Simulation summary

titanium tungsten carbide (Ti3W3C4) (P3m1, trigonal)
functional: r2SCAN
volume per atom: 12 Å³ per atom

In2AlAs2Sb (P-3m1)
functional: r2SCAN
volume per atom: 23 Å³ per atom

C12H8Br2AuN4 (P-1, triclinic)
functional: GAM
remark: doubtful: the average over energy may be far from the value at the Fermi level itself, and can even change the other way
N(E) within ~0.4 eV of E_F: 0.104 states/eV per atom

ZrB (Pnma), on the lattice of TiB
functional: r2SCAN
N(E) within ~0.2 eV of E_F: 0.497 states/eV per atom
Hill-averaged shear modulus G_H: 200.2 GPa
isotropic Young's modulus in the Voigt–Reuss–Hill (VRH) scheme: 508.1 GPa
isotropic Poisson ratio (VRH): 0.269
speed of sound (longitudinal, polycrystalline): 8.896 km/s
isotropic aggregate V_S: 5.004 km/s

TiNb2Cu (P4mm)
functional: HSE06
N(E) within ~0.2 eV of E_F: 0.624 states/eV per atom
Fermi-surface average of v_F: 4.946 10⁵ m/s

vanadium palladium telluride (VPdTe4) (Cm, monoclinic)
functional: HSE06
remark: doubtful: it includes the strain energy of another functional's geometry
E_f: -0.4 eV atom⁻¹

intermetallic PtZn2Sn (P6_3/mmc, hexagonal)
functional: PBEsol
E_f: -0.2 eV atom⁻¹

magnesium palladium boride (Mg2Pd6B) (Fm-3m, cubic), uniaxial strain ∥ [110]: +3%, transverse dimensions constant
functional: MS-PBEl
N(E) within ~0.2 eV of E_F: 0.399 states/eV per atom
total energy per atom referenced to zero strain: 8.716 meV atom⁻¹
uniaxial tensile stress (negative in compression): 6.234 GPa

Pb5MgSe3Te3 (P3m1)
functional: GFN1-xTB (tight binding)
elastic constant C44: 58.30 GPa
isotropic Poisson ratio (VRH): 0.328
speed of sound (longitudinal, polycrystalline): 3.699 km/s
isotropic aggregate V_S: 1.872 km/s
Θ_D (elastic): 208.2 K

titanium nitride (Ti4N3) (I4/mmm, tetragonal), at 10 gigapascals
functional: PBEsol
volume per atom: 10 Å³ per atom

K4CdCl6 (R-3c), +3% biaxial strain in the (0001) plane, other dimensions held
functional: GW (G₀W₀@r2SCAN)
computed minimum direct band gap: 6.906 eV

titanium niobium tungsten carbide (Ti2NbWC3) (Cm, monoclinic), +1.2% biaxial strain parallel to (001)
functional: PBEsol
remark: doubtful: the average over energy may be far from the value at the Fermi level itself, and can even change the other way
N(E) within ~0.2 eV of E_F: 0.397 states/eV per atom

hafnium titanium germanide (HfTi3Ge2) (P-3m1, trigonal)
functional: SevenNet-l3i5 (machine-learned potential)
volume per atom: 17 Å³ per atom

uranium palladium antimonide (UPdSb2) (P4/nmm, tetragonal)
functional: PBEsol
remark: not the ground state
total magnetic moment per atom: 0.4 μB/atom

InB2N3 (P6_3/m, hexagonal), at 2 gigapascals
functional: r2SCAN+rVV10
unit-cell parameter a: 4.870 Å
cell parameter along the c axis: 6.152 Å
calculated density: 4.690 g/cm^3
average distance from each atom to its closest neighbor: 1.557 Å
min. N–1NN distance: 1.462 Å
first-shell N bond distance (max.): 1.466 Å

cesium silver selenide (CsAgSe) (Cmcm, orthorhombic)
functional: HLE17
m_h* (harmonic average over directions): 1.743 m_0